Q: What does rev-vdW-DF2//r2SCAN+rVV10 give for the reaction Mo(cht)(CO)3 → Mo(cht)(CO)2* + CO* (Mo(cht)(CO)3 = tricarbonyl(cycloheptatriene)molybdenum) at a full inhibitor layer of trimethoxy(propyl)silane (bound by Si(nPr)(OMe)3 → SiC5H13O2* + CH2O* + ½ H2; 2.0 per nm²), less one molecule per cell, on Mo(110) (clean surface) (1.54 nm² supercell) (remark: not checked against measurements; the inhibitors move aside, over an unknown barrier)?
A: The reaction energy before product desorption, relative to the separated reactants is -5.34 eV.

Task: estimate the optB88-vdW//r2SCAN+rVV10 result for the reaction [C11H19O2]* + Hf(NMe2)4 → NMe2* + [C11H19O2]Hf(NMe2)3* (Hf(NMe2)4 = tetrakis(dimethylamido)hafnium) at a full inhibitor layer of 2,2,6,6-tetramethyl-3,5-heptanedione (enol) (bound by Hthd → C11H19O2* + ½ H2; 1.3 per nm²) on Cu(111) (clean surface) (1.48 nm² supercell) (remark: not checked against measurements; a product has no bond to the surface, and might desorb).
Answer: reaction energy before product desorption, relative to the separated reactants -2.31 eV

Q: What does HSE06-D3(BJ)//r2SCAN+rVV10 give for the reaction AsH3 → AsH2* + H* (with the H going to the surface's O, opening one of the surface's Si-O bonds) on dried amorphous SiO2 with 1.4 × 10¹⁴ free OH/cm² and strained, exposed surface Si (1.45 nm² supercell) (remark: not checked against measurements; one patch of a glass that a learned potential made; the slab has a lower form)?
A: The reaction energy before product desorption, relative to the separated reactants is -1.41 eV.

Task: estimate the r2SCAN+rVV10//rev-vdW-DF2 result for the reaction Ru(Me-amd)2(CO)2* + O* → Ru(CH3NC(CH2)NCH3)(Me-amd)(CO)2* + OH* on Ru(10-11) (Me-amd: N,N'-dimethylacetamidinate) (remark: this method puts whole depositions too far uphill).
Answer: surface reaction energy ΔE, each adsorbate in its own cell -0.12 eV

Task: estimate the rev-vdW-DF2 result for scission of surface-bound CH3CH(CH)NCH into surface-bound CH3CHCH and HCN on the Al/Co termination of CoAl(110) (remark: not checked against measurements).
Answer: surface reaction energy ΔE, each adsorbate in its own cell -0.81 eV

Task: estimate the optB88-vdW//rev-vdW-DF2 result for the reaction SiF3* → SiF2* + F* on Rh(111) (remark: not checked against measurements).
Answer: surface reaction energy ΔE, each adsorbate in its own cell 1.07 eV

Task: estimate the rev-vdW-DF2//r2SCAN+rVV10 result for the etch step (*Ge)2SiCl2 → the surface without it + SiCl2(g) (SiCl2 leaving; once the site has reacted with 1 Cl2; Ge in place of two of the site's Si neighbours) on silicon (100)-(2×1) with a single chlorine on each dimer atom (1.18 nm² surface cell) (remark: not checked against measurements; includes the strain of a crowded layer).
Answer: ΔE to the adsorbed final state, prior to desorption 0.46 eV

Task: estimate the r2SCAN+rVV10//rev-vdW-DF2 result for the surface reaction Mo(H2O)(NH)(ads) → Mo(NH)(ads) + H2O(ads) on Mo/N-terminated β-Mo2N(001) (remark: this method puts whole depositions too far uphill; the program warned about an electronic state).
Answer: surface reaction energy ΔE, each adsorbate in its own cell 0.38 eV

Q: What does r2SCAN+rVV10 give for the reaction N-H* + Si2H6 → N-SiH2(SiH3)* + H2 on a-Si3N4 with an areal density of 4.3 per nm² for NH2 and 4.3 per nm² for NH (1.16 nm² supercell) (remark: not checked against measurements; its edge-sharing tetrahedra may be unusually reactive; one patch of a glass that a learned potential made; the slab has a lower form)?
A: The reaction energy before product desorption, relative to the separated reactants is -0.68 eV, the reaction energy including product desorption, relative to the separated reactants is -0.62 eV and the desorption energy of the gaseous by-product is 0.06 eV.

Task: estimate the r2SCAN+rVV10//rev-vdW-DF2 result for the reaction CH2C(C)CH2* → CH2CC* + CH2* on Al-terminated RuAl(100) (remark: not checked against measurements).
Answer: surface reaction energy ΔE, each adsorbate in its own cell 1.35 eV

Task: estimate the optB88-vdW//rev-vdW-DF2 result for adsorbed Si3H8 + adsorbed Cl → adsorbed SiH3SiH2SiH2 + adsorbed HCl on Si-terminated tetragonal MoSi2(112) (remark: not checked against measurements).
Answer: surface reaction energy ΔE, each adsorbate in its own cell 0.65 eV

Q: What does rev-vdW-DF2 give for the bond-breaking step that turns adsorbed CH2CHN into adsorbed CHCHN plus hydrogen adatom on Al/Ni-terminated NiAl(110) (remark: not checked against measurements)?
A: The surface reaction energy ΔE, each adsorbate in its own cell is 0.22 eV.